{"formula": "EuAl2Te4", "sg": "P4/nbm", "xc": "r2SCAN+rVV10 shifted to the HSE06 gap", "n_o(589 nm)": 2.59, "refractive index n in the crystallographic c direction at λ = 589 nm": 2.77}
{"formula": "Ba8PdO2", "sg": "C2/m", "xc": "r2SCAN+rVV10", "saturation magnetization [T]": 0.014, "spin polarization P at the Fermi energy [%]": -9}
{"formula": "Ca2Pd4P3", "sg": "I-4m2", "xc": "r²SCAN", "incompressibility [GPa]": 114}
{"formula": "Ba4InSbO8", "sg": "Cmmm, no. 65", "xc": "r²SCAN", "zz component of the In electric-field-gradient tensor in its principal axis system [×10²¹ V/m²]": -15.0, "EFG asymmetry parameter η at the In site": 0.03, "absolute value of the nuclear quadrupole coupling constant of indium [MHz]": 280, "In NQR frequency ν_NQR (highest line) [MHz]": 46.7, "zz component of the Sb electric-field-gradient tensor in its principal axis system [×10²¹ V/m²]": -2.59, "EFG asymmetry parameter η at the Sb site": 0.17}